{"formula": "manganous sulfide", "sg": "I-4m2, tetragonal", "case": "neutral O at an interstitial site (O_i), 32-atom cell", "xc": "GGA-PBE", "total spin moment per cell [μB]": 0.002, "highest spin moment of any atom [μB]": 4.007}
{"formula": "B33 ZrNi(010)", "sg": "Cmcm, orthorhombic", "case": "20.0 Å film", "xc": "LDA", "near-Fermi-level density of states (DOS, window half-width ≈ 0.2 eV) [states/eV per atom]": 0.873}
{"formula": "GaAl2As3", "sg": "I-4m2, tetragonal", "xc": "GFN1-xTB (tight binding)", "volume per atom [Å³/atom]": 22}
{"formula": "TiHfO4", "sg": "F-43m, cubic", "case": "Ag at the Hf position (Ag_Hf), 1 in 4", "xc": "GGA-PBEsol", "substitution energy E_sub [eV]": 13.6}
{"formula": "AsSb3STe2Se3", "sg": "Cm, monoclinic", "case": "Ge at the Sb position (Ge_Sb) (next to 2 S, 2 Se and 1 Te), 1 in 9", "xc": "LDA", "remark": "doubtful: it includes the strain energy of another functional's geometry", "substitution energy E_sub [eV]": 0.3}
{"formula": "La2Ni2In(100)", "sg": "P4/mbm, tetragonal", "case": "3.8 Å film", "xc": "GGA-PBEsol", "surface energy γ [J/m^2]": 1.1}
{"formula": "GaAlO3", "sg": "R32", "case": "Pb substituting for Ga, 1 in 8", "xc": "LDA", "total spin moment per cell [μB]": 0.925, "highest spin moment of any atom [μB]": 0.224}
{"formula": "corundum-type diindium trioxide(0001)", "case": "9.7 Å film", "measured": "In2O3 (Ia-3): electron affinity = 4.5 eV", "xc": "PBEsol+D3(BJ)", "electron affinity [eV]": 5.1}